First-principles data

W self-diffusion along the Σ3 (110) twist grain boundary in bcc W by RPBE (remark: the same calculation in r2SCAN missed its lab check) => migration barrier of the W vacancy (along [1-12]) 1.41 eV, migration barrier of the W vacancy (along [1-1-1]) 1.23 eV, migration barrier of the W self-interstitial (along [1-12]) 0.18 eV, migration barrier of the W self-interstitial (along [1-1-1]) 0.18 eV
α-aluminium oxide, Ge-on-Al substitution (GeAl), charge 0, spin 1/2, about C3 symmetry, nucleus: O with 4 Al at 1.84 to 1.99 Å, 4.18 Å from the atom with the most spin, mean of 3 alike by r2SCAN on HSE06 geometries (remark: this charge is never the stable one; in a test radical the isotropic part was over 25% off the all-electron value) => isotropic ¹⁷O hyperfine coupling a -6.53 MHz, axial ¹⁷O hyperfine coupling b (A∥ = a + 2b) -0.89 MHz
clean Si(001) 2×1, reaction Si2H6(g) → Si2H5* + H* (dissociative adsorption) at neighbouring atoms of two dimers in one row (bare Si and bare Si), surface cell area 2.36 nm² by rev-vdW-DF2//r2SCAN+rVV10 (remark: not checked against measurements) => adsorption energy before reaction (negative if bound) -0.61 eV, reaction energy (from the separated reactants to the product) -2.00 eV
polar orthorhombic (Pca21) Hf0.5Zr0.5O2 with Ga on 6.25% of the cation sites and Ta on 6.25% of the cation sites, stress-free, one quasi-random Hf14Zr14Ga2Ta2O64 cell, single domain, axis 1 the long one and 3 along the polarization as counted from fluorite by DFT (PBEsol) (remark: not checked against measurements) => elastic constant C11 333 GPa, elastic constant C22 372 GPa, elastic constant C33 374 GPa, elastic constant C23 126 GPa, elastic constant C13 100 GPa, elastic constant C12 128 GPa